Calculated properties

ZrAu4 (I4/m, tetragonal) / r2SCAN meta-GGA / width of the energy range where the principal components of Re ε differ in sign: 0.00 eV / ⟨ε2^inter⟩ (800–2500 nm): 29
Y6RuCu5 (Cmmm, orthorhombic) / r2SCAN meta-GGA / width of the energy range where the principal components of Re ε differ in sign: 0.00 eV / ⟨ε2^inter⟩ (800–2500 nm): 25
Hf4ZnC3 (P63/mmc) / r2SCAN meta-GGA / width of the energy range where the principal components of Re ε differ in sign: 0.05 eV / ⟨ε2^inter⟩ (800–2500 nm): 33
La8As3Te4Se (R-3m, rhombohedral) / r2SCAN+rVV10 / width of the energy range where the principal components of Re ε differ in sign: 0.00 eV / ⟨ε2^inter⟩ (800–2500 nm): 8.8
Ag3ZnAl2 (Pmmn, orthorhombic) / r2SCAN meta-GGA / width of the energy range where the principal components of Re ε differ in sign: 0.00 eV / ⟨ε2^inter⟩ (800–2500 nm): 32
Ni12GeB5 (Immm, orthorhombic) / r2SCAN meta-GGA / width of the energy range where the principal components of Re ε differ in sign: 0.00 eV / ⟨ε2^inter⟩ (800–2500 nm): 55
Cu2FeGa (P4/mmm, tetragonal) / r2SCAN meta-GGA / width of the energy range where the principal components of Re ε differ in sign: 0.00 eV / ⟨ε2^inter⟩ (800–2500 nm): 35
Ca3Ag2Zn4 (C2/m) / r2SCAN meta-GGA / width of the energy range where the principal components of Re ε differ in sign: 0.00 eV / ⟨ε2^inter⟩ (800–2500 nm): 39
HfNb2C3 (Immm, orthorhombic) / r2SCAN meta-GGA / width of the energy range where the principal components of Re ε differ in sign: 0.00 eV / ⟨ε2^inter⟩ (800–2500 nm): 20
Fe5Ni2Ir (I4/mmm, tetragonal) / r2SCAN meta-GGA / width of the energy range where the principal components of Re ε differ in sign: 0.00 eV / ⟨ε2^inter⟩ (800–2500 nm): 40
RhPd2AuIn4 (R-3m) / r2SCAN meta-GGA / width of the energy range where the principal components of Re ε differ in sign: 0.00 eV / ⟨ε2^inter⟩ (800–2500 nm): 18
Sr3ScZn4 (P4/mmm, tetragonal) / r2SCAN meta-GGA / width of the energy range where the principal components of Re ε differ in sign: 0.00 eV / ⟨ε2^inter⟩ (800–2500 nm): 39